Computed values

[DFT-r2SCAN] tetragonal Y2FeAu [P4/mmm]: electronic density of states N(EF) with SO coupling = 0.80 per eV per atom
[DFT-r2SCAN] tetragonal Ni14AlP [P4/mmm]: atomic volume = 10.6 Å³ per atom